First-principles data

Calculations on a C atom (bonded to 3 H and C; 2.0 Å above the adsorbate-free surface's top heavy atom; one of 7 alike) of intact adsorbed Ti(OiPr)4 on pristine (0001) facet of β-phase Si3N4 (coverage 0.67 × 10¹⁴ cm⁻²) with r2SCAN ΔSCF on r2SCAN+rVV10 geometries (remark: its lab check passed, but had no case like this; the surface is metastable, as it has a lower form) yield a core-level C 1s binding energy (from the vacuum level of the adsorbate-free surface, calibrated to one measured line) of 290.52 eV.
With PBEsol ΔSCF on r2SCAN+rVV10 geometries, we obtain for a C atom (in C4H13N2O3Si; bonded to 2 H, N and O) of the adsorbed product of the step O-SiH(NMe2)2* + O3 → O-SiH(NMe2)(NMeCH2-OOOH)* (earlier: SiH(NMe2)3 binds at O-H and loses NMe2 as HNMe2) on α-cristobalite SiO2(101) with 4.9 single silanols per nm² (coverage 0.61 per nm²) (remark: its lab check passed, but had no case like this; the product may have lower forms) a core-level C 1s binding energy (from the vacuum level of the adsorbate-free surface, calibrated to one measured line) of 292.85 eV.